Computed values

The (11$\bar{1}$) surface of SrCeBiAuO$_{6}$ in Pm, no. 6 was studied in PBEsol, where its surface energy equals 0.84 J/m². Within r2SCAN, the (001) surface of NbP (niobium monophosphide) in I4$_{1}$md, no. 109 is found to have a surface energy of 2.40 J/m².